Simulation summary

With HISS, we obtain for a Si dangling bond (backed by three Si, a centre of the Pb family) near the interface of SiO2 on Si0.75Ge0.25(110) strained to Si (0.7 Å into the Si0.75Ge0.25 from interface 2, total charge 0, reaction: Si-H + HF → Si-F + H2) (remark: one path at one site in one model; an end point may not be fully relaxed; the path dips below its start; the products have a lower arrangement; not checked against measurements) an energy change of the reaction (products minus reactants) of 0.17 eV.